r2SCAN meta-GGA predicts that W5NiIr6 (Immm) has a heat of formation of -0.23 eV per atom.

r2SCAN meta-GGA gives Ce2ThN3 (P-3m1, trigonal) a heat of formation of -1.72 eV per atom.